DFT results

When the (Cl_C + Si_C) complex in 4H-CSi (4H polytype, charge +3, on the C site with 4 Si at 1.89 Å, atom: Cl with 4 Si at 2.24 to 2.38 Å, part of the defect) is calculated with PBEsol ΔSCF on r2SCAN geometries (remark: such values missed their lab check, which had only other elements), the core-level Cl 2p binding-energy shift (relative to Cl on C's site at charge +3) is -0.13 eV.